Calculated properties

When Al6 Mo1 Ti1 (space group P4/mmm) is calculated with PBEsol, the B0 is 129 GPa.